First-principles data

At the r²SCAN level, Ca2OsO6 [P-3] (remark: doubtful: two programs disagree under PBEsol) shows a mean electronic relative permittivity of 7.107 and a long-wavelength refractive index (mean over directions) of 2.666.
At the PBEsol level, Zn2Si2SbAs3 [C2] (remark: doubtful) shows a mean electronic relative permittivity of 14.48 and a long-wavelength refractive index (mean over directions) of 3.805.
At the PBEsol level, Zn2AlBiO6 [R3] (-3% equibiaxial strain in (11-20)) (remark: doubtful) shows a mean electronic relative permittivity of 5.790 and a long-wavelength refractive index (mean over directions) of 2.406.
At the PBEsol level, NaScTi2O6 [R3] shows a mean electronic relative permittivity of 5.698, a long-wavelength refractive index (mean over directions) of 2.387 and a birefringence (extraordinary less ordinary index) of -0.139.
According to PBEsol, Ag4TiTe4 [I-42m] (-4.5% biaxial strain in the (110) plane, other dimensions held) (remark: doubtful) has a mean electronic relative permittivity of 12.19 and a long-wavelength refractive index (mean over directions) of 3.491.
At the PBEsol level, Ti2Pt2GeSn [R3m] (remark: doubtful) shows a mean electronic relative permittivity of 19.82 and a long-wavelength refractive index (mean over directions) of 4.452.
At the PBEsol level, PbHg4S5 [Imm2] (remark: doubtful) shows a mean electronic relative permittivity of 9.652 and a long-wavelength refractive index (mean over directions) of 3.107.
At the LDA level, AlB4N5 [I-4m2] shows a mean electronic relative permittivity of 4.713, a long-wavelength refractive index (mean over directions) of 2.171 and a birefringence (extraordinary less ordinary index) of 0.002.